DFT results

* Li6Zn3Ge3O4N4F4 (No. 82): hybrid DFT (HSE06) mean atomic volume 10.8 Å^3/atom